crystal  system  method  remark  result
Ru (0001), bare  HfCl4 adsorbed on a full inhibitor layer of aniline (bound by aniline → C6H6N* + ½ H2; 1.9 per nm²), less one molecule per cell,, 10 Pa gas pressure, 1.57 nm² cell  transition-state theory on optB88-vdW//r²SCAN+rVV10  not checked against measurements; with estimated vibrations  log10 of the equilibrium fractional coverage of the molecular (non-dissociated) precursor state at 250 °C, ignoring its reactions 0.0
methylated a-SiO$_2$ representing SiOCH, with surface densities of 2.8 nm⁻² for Si-CH$_3$ and 1.4 nm⁻² for OH  Hf(NO3)4 adsorbed, 10 Pa gas pressure, 1.45 nm² cell  transition-state theory on HSE06-D3(BJ)//r²SCAN+rVV10  not checked against measurements; one patch of a glass that a learned potential made; the slab may have a lower form  log10 of the equilibrium fractional coverage of the molecular (non-dissociated) precursor state at 250 °C, ignoring its reactions -7.1
amorphous Al$_2$O$_3$ with 7.2 OH/nm²  MoO2Cl2 adsorbed on a full inhibitor layer of aniline (bound by aniline + OH* → C6H6N* + H2O; 4.5 per nm²), 10 Pa gas pressure, 1.11 nm² cell  transition-state theory on optB88-vdW//r²SCAN+rVV10  not checked against measurements; one patch of a glass that a learned potential made; the slab has a lower form; with estimated vibrations  log10 of the equilibrium fractional coverage of the molecular (non-dissociated) precursor state at 400 °C, ignoring its reactions -10.4
amorphous Si$_3$N$_4$ with surface densities of 4.3 NH$_2$ and 4.3 NH per nm²  MoCl5 adsorbed on a full inhibitor layer of butanoic acid (bound by nPrCOOH + NH2* → C4H7O2* + NH3; 4.3 per nm²), 10 Pa gas pressure, 1.16 nm² cell  transition-state theory on r²SCAN+rVV10  not checked against measurements; its electronic state is in doubt; one patch of a glass that a learned potential made; the slab has a lower form; with estimated vibrations  log10 of the equilibrium fractional coverage of the molecular (non-dissociated) precursor state at 400 °C, ignoring its reactions -8.6
W (110), bare  tris(dimethylamino)silane adsorbed on a full inhibitor layer of (dimethylamino)trimethylsilane (bound by SiMe3(NMe2) → SiC5H14N* + ½ H2; 2.0 per nm²), 10 Pa gas pressure, 1.48 nm² cell  transition-state theory on optB88-vdW//r²SCAN+rVV10  not checked against measurements; with estimated vibrations  log10 of the equilibrium fractional coverage of the molecular (non-dissociated) precursor state at 250 °C, ignoring its reactions -6.8
pristine (100) surface of TiN  bis(ethylbenzene)molybdenum adsorbed on a full inhibitor layer of ethanol (bound by EtOH → C2H5O* + ½ H2; 6.7 per nm²), less one molecule per cell,, 10 Pa gas pressure, 1.78 nm² cell  transition-state theory on rev-vdW-DF2//r²SCAN+rVV10  not checked against measurements; with estimated vibrations  log10 of the equilibrium fractional coverage of the molecular (non-dissociated) precursor state at 250 °C, ignoring its reactions -8.3
Mo (110), bare  Mo(C6H6)2 adsorbed on a full inhibitor layer of butanethiol (bound by BuSH → C4H9S* + ½ H2; 5.9 per nm²), less one molecule per cell,, 10 Pa gas pressure, 1.54 nm² cell  transition-state theory on r²SCAN+rVV10  not checked against measurements; a structure isn't fully relaxed; with estimated vibrations  log10 of the equilibrium fractional coverage of the molecular (non-dissociated) precursor state at 250 °C, ignoring its reactions -8.2
bare Cu(111)  tetrakis(dimethylamido)hafnium adsorbed on a full inhibitor layer of (dimethylamino)dimethyl(octyl)silane (bound by SiMe2(nOct)(NMe2) → SiC12H28N* + ½ H2; 1.3 per nm²), 1.48 nm² cell, gas at 10 Pa  transition-state theory on optB88-vdW//r²SCAN+rVV10  not checked against measurements; with estimated vibrations  log10 of the equilibrium fractional coverage of the molecular (non-dissociated) precursor state at 250 °C, ignoring its reactions -6.5